DFT results

CaAg2 (Imma), averaged over orientations, single crystal with fully diffuse surfaces by r2SCAN + a Boltzmann size-effect model (remark: not checked against measurements; its bulk resistivity comes from a calculation that missed its lab check) -> film resistivity ρ at t = 5 nm, T = 295 K 22.5 μΩ-cm, film resistivity ρ at t = 10 nm, T = 295 K 15.6 μΩ-cm, film resistivity ρ at t = 20 nm, T = 295 K 11.8 μΩ-cm, film resistivity ρ at t = 50 nm, T = 295 K 9.37 μΩ-cm